| Formula | Case | Theory | Remark | C-H distance in the transition state (breaking bond) [Å] | H-O distance in the transition state (forming bond) [Å] | Magnitude of the transition state's imaginary frequency (rigid slab) [cm-1] | Net Bader charge on the adsorbate in the transition state [e] | Zero-point correction to the forward barrier [eV] |
|---|---|---|---|---|---|---|---|---|
| the reaction Ru(dmpd)2* + O* → Ru(CH3C(CH2)CHC(CH2)CH2)(dmpd)* + OH* on Ru(10-15) | dmpd: 2,4-dimethylpentadienyl | rev-vdW-DF2 | a much lower path may exist | 1.45 | 1.23 | 1575 | -1.57 | -0.16 |